According to r²SCAN on HSE06 geometries, C on O's site next to Mg on Hf's site in monoclinic HfO2 (P21/c) (charge +1, spin 1/2, on the O site with 3 Hf at a mean 2.08 Å, about C1 symmetry, nucleus: O with 1 C at 1.43 Å, 2 Hf at 2.19 to 2.21 Å and 1 Mg at 2.46 Å, 1.43 Å from the atom with the most spin) (remark: in a test radical the isotropic part was over 25% off the all-electron value) has an isotropic hyperfine parameter a for ¹⁷O of -21.6 MHz and an anisotropic part b of the ¹⁷O hyperfine interaction (A∥ = a<sub>iso</sub> + 2b) of -16.3 MHz. According to PBEsol on HSE06 geometries, Ru on Al's site in wurtzite AlN (P63mc) (charge -1, spin 1, about C3v symmetry, nucleus: N with 3 Al at 1.82 to 1.85 Å and 1 Ru at 2.12 Å, 2.12 Å from the atom with the most spin, mean of 3 alike) (remark: the ground state is unsure) has an isotropic hyperfine parameter A<sub>iso</sub> of ¹⁴N of 2.66 MHz, a ¹⁴N dipolar HFCC A<sub>dip</sub> (A∥ = A<sub>iso</sub> + 2A_dip) of -1.58 MHz, an e²Qq/h (¹⁴N) of 1.13 MHz and a spin density integrated over the atom's Voronoi cell of 0.128 electrons. At the PBEsol on r²SCAN geometries level, iridium replacing boron in hexagonal HfB<sub>2</sub> (hafnium diboride) (P6/mmm) (remark: not checked against measurements; may not be converged with the cell's size) shows an Ir impurity formation energy, referenced to bulk Ir and bulk B of 5.07 eV. At the r²SCAN on HSE06 geometries level, a silver interstitial defect in β-silicon nitride (P6<sub>3</sub>/m) (charge 0, spin 1/2, about C3h symmetry, nucleus: N with 3 Si at 1.75 to 1.77 Å and 1 Ag at 2.53 Å, 2.53 Å from the atom with the most spin, mean of 3 alike) (remark: in a test radical the isotropic part was over 25% off the all-electron value) shows an isotropic hyperfine parameter A<sub>iso</sub> of ¹⁴N of 15.5 MHz and a ¹⁴N dipolar HFCC A<sub>dip</sub> (A∥ = A<sub>iso</sub> + 2A_dip) of 3.05 MHz. According to rev-vdW-DF2, the band of the C-H stretch of CH3 bonded to N (mixed with the antisymmetric C-H stretch of CH3 bonded to N; the 3rd highest in wavenumber of 7 such; one mode per cell) at the reacting site after the step Ta(NMe2)5 → Ta(NMe2)4* + NMe2* on bare Ru(0001) (1.0 nm² cell) (remark: the product may have lower forms) has a d<sub>avg</sub> of the bonds involved in the stretching mode of 1.105 Å. According to HSE, O_i near the a-HfO<sub>2</sub>/a-In<sub>2</sub>O<sub>3</sub> interface (site in a-In<sub>2</sub>O<sub>3</sub> at 6.9 Å from interface no. 1, bound to 2 O in the +2 state and to 4 In in the -2 state) (remark: one site in one model; its depth differs with its charge; this method missed its lab check) has an isotropic 17O hyperfine parameter at the most spin-polarized atom in charge state -1 of -39.9 MHz. According to DD-PBE0 on HSE06 geometries, a substitutional platinum atom in diamond (carbon) (charge -1, spin 3/2, about Td symmetry, nucleus: C with 3 C at 1.49 Å and 1 Pt at 1.88 Å, 1.88 Å from the atom with the most spin, mean of 4 alike) has an A<sub>iso</sub>(¹³C) of 7.65 MHz, a dipolar part of the ¹³C hyperfine interaction, (A∥ − A<sub>iso</sub>)/2 of 11.0 MHz and a spin density integrated over the atom's Voronoi cell of 0.289 electrons. According to RPBE//rev-vdW-DF2, W(s) formation from WF<sub>6</sub>(g) and 3 HCOOH(g) with 3 CO<sub>2</sub>(g) and 6 HF(g) as by-products (remark: this method missed its lab check, putting depositions too far uphill) has an electronic reaction energy ΔE<sub>r</sub> of 2.13 eV, a Gibbs free energy change at 200 °C for gaseous reactants and products each at 1 bar of -1.22 eV, a Gibbs free energy change at 300 °C for gaseous reactants and products each at 1 bar of -1.87 eV and a Gibbs free energy change at 400 °C for gaseous reactants and products each at 1 bar of -2.53 eV. According to ωB97M-V//ωB97X-D3(BJ), gaseous Nb(SiMe3)Cl3 (name: trichloro(trimethylsilyl)niobium) (remark: not checked against measurements; a ground state's spin is unsure) has an adiabatic ionisation energy of 7.20 eV. According to rev-vdW-DF2, the reaction CHCHCCHC* → CHCHCCH* + C* on Rh(100) (remark: not checked against measurements) has a reaction energy for separately adsorbed reactants and products of -0.91 eV. According to r²SCAN, zirconium replacing yttrium neighboring aluminum replacing yttrium in cubic yttrium oxide (charge +2, C1 symmetry, local vibrational mode: the only one found about its light atoms, mainly a stretch of O-Al) (remark: may lie within the host's longitudinal optical band) has a kinetic energy distribution (KED) fraction for the more strongly contributing of 2 O atoms located 1.84 Å from the defect Al of 0.41, a KE(defect Al)/KE(mode) of 0.14 and a fractional contribution to the mode's kinetic energy from the smaller contributor of 2 oxygen atoms 1.84 Å from the defect's aluminum of 0.03. According to DD-r²SCAN, Cu on Cd's site in zinc-blende CdTe (F-43m) (net spin 1 μB at charge 0 and 0 μB at charge -1) (remark: such values missed their lab check) has a Franck–Condon energy E<sub>FC</sub> in final charge state 0, from the ground-state geometry of initial charge state -1 of 0.11 eV, a Huang–Rhys factor in charge state 0, starting from the geometry of charge state -1 of 11, an effective phonon energy ħΩ in charge state 0, along the 0/-1 configuration coordinate of 8 meV, a Franck–Condon energy E<sub>FC</sub> in final charge state -1, from the ground-state geometry of initial charge state 0 of 0.13 eV, a Huang–Rhys factor in charge state -1, starting from the geometry of charge state 0 of 12 and an effective phonon energy ħΩ in charge state -1, along the 0/-1 configuration coordinate of 9 meV.